First-principles data

crystal	symmetry	case	theory	result
Ti$_2$ZrS$_2$Se$_4$	C2	-	rVV10	lowest optical phonon at the zone centre (negative if imaginary) 72.76 cm⁻¹
Y$_2$SiMoO$_8$	I-4	ε$_{biax}$ = +1.2% in the (001) plane	DFT (r2SCAN)	strain normal to the (001) plane -0.945 %